Computed values

DFT-r2SCAN gives interstitial He in Ir [Fm-3m] (under 1 bar of He, if no compound forms) (remark: not checked against measurements) a log10 of the helium solubility (atoms per host atom) at 100 °C of -95.7, a log10 of the helium solubility (atoms per host atom) at 400 °C of -55.3 and a log10 of the helium solubility (atoms per host atom) at 800 °C of -36.5.

PBEsol on rescaled r2SCAN geometries predicts that interstitial He in Mo [Im-3m] (under 1 bar of He, if no compound forms) (remark: not checked against measurements) has a log10 of the helium solubility (atoms per host atom) at 100 °C of -75.9, a log10 of the helium solubility (atoms per host atom) at 400 °C of -44.5 and a log10 of the helium solubility (atoms per host atom) at 800 °C of -29.9.

DFT-r2SCAN gives interstitial He in W [Im-3m] (under 1 bar of He, if no compound forms) (remark: not checked against measurements) a log10 of the helium solubility (atoms per host atom) at 100 °C of -93.4, a log10 of the helium solubility (atoms per host atom) at 400 °C of -54.2 and a log10 of the helium solubility (atoms per host atom) at 800 °C of -36.0.